Calculated properties

- slab model of the orthorhombic Pca21 HfO₂ (111) surface (free-standing, 8 cation layers), spontaneous polarization along c, positive termination takes up 1 OH⁻ and negative termination 1 H⁺, both per 45 Å²: PBEsol on r2SCAN+rVV10 geometries (remark: not checked against measurements) surface energy (mean of both faces, relative to the crystal and free H2O at 0 K) 1.0 J/m2, energy relative to the bulk monoclinic (P21/c) phase and free H2O at 0 K 235.0 meV per cation, energy of the crystal that it was cut from relative to the bulk monoclinic (P21/c) phase 60.0 meV per cation, energy change from the bare film (per pair of charges put on the faces, taking up H2O, negative if favorable) -2.991 eV
- CH2CH2OH adsorbed on Ru(0001) precovered with 1.9 (EtCp) per nm², 1.59 nm² cell: optB88-vdW//rev-vdW-DF2 (remark: the same calculation in rev-vdW-DF2 missed its lab check on clean surfaces; the clean surface's cell may differ in width) change in adsorption energy from the clean surface (positive if weaker) 0.18 eV
- 4H-SiC (space group P63mc), Ba on C's site, on the 2b site with 4 Si neighbours at a mean 1.88 Å: DD-RSH-CAM (remark: a charge may not be stable) transition level above valence band (+4/+3) 0.76 eV, transition level below conduction band (+4/+3) 2.58 eV, transition level above valence band (+2/+1) 1.96 eV, transition level below conduction band (+2/+1) 1.38 eV, transition level above valence band (+1/0) 2.12 eV, transition level below conduction band (+1/0) 1.22 eV
- amorphous Al₂O₃ with 7.2 OH per 100 Å² of surface, reaction O-H* + AlMe2(OiPr) → O-AlMe(OiPr)* + CH4 (AlMe2(OiPr) = isopropoxodimethylaluminium) at a full inhibitor layer of bis(dimethylamino)dimethylsilane (bound by SiMe2(NMe2)2 + H* → SiC4H12N* + C2H7N; 1.8 per nm²), less one molecule per cell,, lateral cell area 1.11 nm², under 10 Pa of gas: transition-state theory on rev-vdW-DF2//r2SCAN+rVV10 (remark: not checked against measurements; one patch of a glass that a learned potential made; the slab has a lower form; with estimated vibrations) log10 of the net rate per site in s⁻¹, ignoring competing reactions (150 °C) 4.4, log10 of the net rate per site in s⁻¹, ignoring competing reactions (250 °C) 4.3, log10 of the net rate per site in s⁻¹, ignoring competing reactions (350 °C) 4.3
- an extra H atom in amorphous Ti37Al27C36, in one cell, at the most stable site, with nearby atoms Ti 1.92, Ti 1.94, Ti 1.98, Ti 2.42 Å away, without zero-point energy: PBEsol on rescaled r2SCAN geometries (remark: not checked against measurements; a learned potential made the glass) solution energy at the most stable site (per atom, from H2 gas) -0.57 eV
- Ge-Si scission intermediate (SiGe model cluster: Ge(GeH₃)₂(OH)-SiH₃, etching species: HF₂⁻, solvent: water), 3 further explicit waters, etchant at 1 mol/L, direct path with no adduct; at this point: with the bond broken and a new group on the center: ωB97M-V/SMD//B3LYP-D4 intrinsic atomic orbital charge on the central Ge 0.95 e, intrinsic atomic orbital charge on the leaving Si -0.29 e, Ge-F Wiberg bond order (new bond) 0.56
- aqueous-phase complexation reaction Ti(OH)₄(H₂O)₂ + H₂PO₂⁻ + H⁺ ⇌ Ti(H₂PO₂)(OH)₃(H₂O)₂ + H₂O, ligand, in any protonation state: hypophosphite: PBE0-D3(BJ)/SMD//B3LYP-D4 with no outer waters and a literature proton hydration energy (remark: not checked against measurements, and ωB97M-V/SMD's mean absolute error on binding constants is 8.1 log units) log10 of the equilibrium constant at 25 °C 12.9
- (OH + H)/Ge(100)-(2×1) (one pair per dimer, all OH on one side of the row), surface O atom (bonded to H and Ge; level with the surface's top heavy atom; one of 4 alike): r2SCAN ΔSCF on r2SCAN+rVV10 geometries core-level O 1s binding energy (from the vacuum level, calibrated to one measured line) 536.06 eV
- (Y, Nb):ZrO₂, antipolar orthorhombic Pbca, Y/(all cations) = 6.25%, Nb/(all cations) = 6.25%, 0% biaxial strain relative to the polar phase's (001) plane, lowest-energy orientation for this phase, one Zr₂₈Y₂Nb₂O₆₄ SQS cell: r2SCAN+rVV10 volume per cation site 33.71 Å³, mean in-plane stress (positive if tensile) -0.3 GPa
- amorphous InGaZnO4 of low density (4.75 g/cm³), O atom (bonded to 3 In at 2.08 to 2.12 Å), defect-free, quenched sample 7: r²SCAN (remark: such values missed their lab check; a learned potential made the glass) quadrupole coupling C_Q of ¹⁷O 4.82 MHz, field-gradient asymmetry η 0.50
- wurtzite Al₀.₇₅Sc₀.₂₅N doped with 8.33% Y on the cation sites, (0001) growth plane, +2% biaxial strain, disorder represented by a single quasi-random Al₃₂Sc₁₂Y₄N₄₈ supercell: r2SCAN+rVV10 mean Born effective charge of Al (perpendicular to c) 2.64 e, mean Born effective charge of Al (along c) 2.78 e, mean Born effective charge of Y (perpendicular to c) 3.17 e, mean Born effective charge of Y (along c) 3.42 e, mean Born effective charge of Sc (perpendicular to c) 2.98 e, mean Born effective charge of Sc (along c) 3.37 e
- silanol-terminated SiO₂(101) in the α-cristobalite structure, αOH = 4.9 OH/nm² (single silanols only), reaction O-SiMe3* + NH2 → O-SiMe2(CH2)* + NH3 (hydrogen abstraction by a radical; following O-H* + SiMe3(NMe2) → O-SiMe3* + HNMe2; the grafted Si is bonded to one O of the surface), surface cell area 1.63 nm²: r2SCAN+rVV10 zero-point correction to the activation barrier (from the adsorbed state) -0.13 eV, zero-point correction to the transition-state energy (relative to the separated reactants) -0.02 eV, zero-point correction to the adsorption energy before reaction 0.10 eV, zero-point correction to the reaction energy (from the separated reactants to the separated products) 0.05 eV
- gas-phase dissociation Ni(O2CH)2⁺ → Ni(O2CH) + O2CH⁺ (rearranged): ωB97M-V//ωB97X-D3(BJ) (remark: not checked against measurements) dissociation energy at 0 K 1.74 eV
- reaction CO2* → CO* + O* on Al/Ni-terminated NiAl(110) precovered with 8.5 CO per nm², 0.94 nm² surface supercell: optB88-vdW//rev-vdW-DF2 (remark: the same calculation in rev-vdW-DF2 missed its lab check on clean surfaces' barriers; the surface itself rearranges; it binds differently on the clean surface) energy of the transition state less that on the clean surface, both relative to the gas 0.68 eV
- bare Mo(110), reaction MoO2Cl2 → MoOCl2* + O* at a full inhibitor layer of trichloro(propyl)silane (bound by Si(nPr)Cl3 → SiC3H7* + 3 Cl*; 2.0 per nm²), 1.54 nm² cell, gas at 10 Pa: transition-state theory on rev-vdW-DF2//r2SCAN+rVV10 (remark: not checked against measurements; its electronic state is in doubt; the inhibitors move aside, over an unknown barrier; with estimated vibrations) log10 of the reverse rate constant in s⁻¹ (400 °C) 11.6, log10 of the forward rate per site in s⁻¹, ignoring the reverse reaction (400 °C) 4.2
- gaseous Ni(OAc)2⁺, cation of: bis(acetato)nickel: ωB97M-V//ωB97X-D3(BJ) ground-state spin multiplicity 2